First-principles data

rev-vdW-DF2 predicts that an ordered monolayer of C6H6O (R-OH → RO* + H*, R = phenyl, H* on a surface anion) on clean α-Al2O3(1-102) surface (2.74 molecules/nm², 2 per cell) has a number of adsorbate–surface bonds averaged over the molecules of 1.5 per molecule, an average distance from the adsorbate's O to the surface Al atoms it is bonded to of 1.84 angstrom and a C(molecule)–Al(surface) bond length of 2.35 angstrom. rev-vdW-DF2 predicts that an ordered monolayer of the thiol C2H6S (R-SH → RS* + H*, R = ethyl, H* on a surface anion) on bare wurtzite ZnO(10-10) (4.47 molecules per nm², 3 per cell) has a number of adsorbate–surface bonds averaged over the molecules of 1.67 per molecule and an average distance from the adsorbate's S to the surface Zn atoms it is bonded to of 2.41 angstrom. rev-vdW-DF2 predicts that an ordered monolayer of the thiol C6HF5S (R-SH → RS* + H*, R = pentafluorophenyl, H* on a surface anion) on pristine (110) surface of rutile TiO2 (2.61 molecules/nm², 1 per cell) (remark: sensitive to the slab's thickness) has a number of adsorbate–surface bonds averaged over the molecules of 1 per molecule and a S(molecule)–Ti(surface) bond length of 2.45 angstrom. rev-vdW-DF2 gives an ordered monolayer of the phosphonic acid C7H9O3P (R-PO(OH)2 → RPO3H* + ½ H2, R = benzyl) on clean Pt(111) (4.28 molecules/nm², 2 per cell) a number of adsorbate–surface bonds averaged over the molecules of 2 per molecule and an average distance from the adsorbate's O to the surface Pt atoms it is bonded to of 2.17 angstrom.